According to DD-PBE0 on HSE06 geometries, Si-site Fe in 3C-SiC (3C polytype, charge +1, spin 1/2, about D2d symmetry, nucleus: Si with 4 C at 1.88 to 1.89 Å, 4.36 Å from the atom with the most spin, mean of 2 alike) (remark: the ground state is unsure; may be spin-contaminated) has a net spin on the atom (in its Voronoi cell) of 0.000 electrons.